GGA-PBEsol predicts that a random distribution of Ti on the Mo sublattice of Mo (Im-3m, no. 229) (c = 25.0/100 per lattice site) has a density of states at the Fermi level of 0.74 states/(eV atom).
binary-encounter-Bethe (BEB) theory on G0W0 levels//ωB97X-D3(BJ) predicts that gaseous Sr(OH)2 (name: dihydroxostrontium) (remark: this method missed its lab check) has a peak total electron-impact ionization cross section of 8.62 Å².
r²SCAN predicts that an O atom (bonded to 3 In and 1 Zn; 2.61 Å from the defect) at interstitial H (charge -1; as H on metal; nearest metals In at 1.9 Å, In at 1.9 Å, In at 2.5 Å, In at 3.1 Å and In at 3.4 Å) in amorphous In-Zn oxide (In:Zn = 2:1) (remark: such values missed their lab check; a learned potential made the glass; the structure isn't a minimum in HSE06; usually not the lowest form at this charge; includes a lasting rearrangement of the glass) has a quadrupole coupling C_Q of ¹⁷O of 3.28 MHz and a field-gradient asymmetry η of 0.89.
r²SCAN gives a sulfur–vacancy defect pair (S(As)–V(As)) in GaAs (total magnetic moment 1 μB for q = +1 and 0 μB for q = 0) (remark: one charge is never the lowest (negative U); from an extrapolated curve; such values missed their lab check) a relaxation energy (charge +1, from the geometry of charge 0) of 0.39 eV.